DFT results

According to harmonic transition-state theory on rev-vdW-DF2, the reaction Ir(EtCp)(chd)* → Ir(cyclo[C(CHCH3)CHCHCHCH])(chd)* + H* on Ir(211) precovered with 7.7 NH per nm² (1.82 nm² cell, chd: 1,3-cyclohexadiene) (remark: this method missed its lab check on clean surfaces' barriers; an adsorbate's ring lies on the surface, and has nearly left its metal; may be too fast, as any rise to the separated fragments isn't counted) has a log10(k<sub>f</sub>/s⁻¹) at 200 °C of 3.7, a log10(k<sub>f</sub>/s⁻¹) at 300 °C of 5.4 and a log10(k<sub>f</sub>/s⁻¹) at 400 °C of 6.6.
At the harmonic transition-state theory on rev-vdW-DF2 level, the reaction Ru(CH2CHCHCH2)(PhEt)* → Ru(cyclo[C(CH2CH2)CHCHCHCHCH])(CH2CHCHCH2)* + H* on Ru(10-15) precovered with 1.2 PhEt per nm² (1.69 nm² cell, PhEt: ethylbenzene) (remark: this method missed its lab check on clean surfaces' barriers; an adsorbate's ring lies on the surface, and has nearly left its metal; the barrier may be too high, as the path starts above the reactants' lowest state; may be too fast, as any rise to the separated fragments isn't counted) shows a log10(k<sub>f</sub>/s⁻¹) at 200 °C of 2.7, a log10(k<sub>f</sub>/s⁻¹) at 300 °C of 4.2 and a log10(k<sub>f</sub>/s⁻¹) at 400 °C of 5.4.